Calculated properties

Formula & System & Theory & Remark & O 1s binding energy (referenced to the vacuum level of the adsorbate-free surface, calibrated to one measured line) [eV] & ΔE$_B$(O 1s) relative to the substrate line [eV] & Initial-state component of the O 1s binding energy shift with respect to the substrate line [eV] & Core-hole screening contribution to the O 1s BE shift relative to the substrate signal [eV] \\
\hline
α-cristobalite SiO2(101) with 4.9 single silanols per nm² & surface O atom (bonded to H and Si, and to Ta of the adsorbate; donating an H bond to O; 0.1 Å below the adsorbate-free surface's top heavy atom) beside the adsorbed product of the step O-H* + TaCl5 → O-TaCl4* + HCl, coverage 0.61 per nm² & r²SCAN ΔSCF on r²SCAN+rVV10 geometries & its lab check passed, but had no case like this; the product may have lower forms & 539.33 & 1.35 & 1.39 & -0.04 \\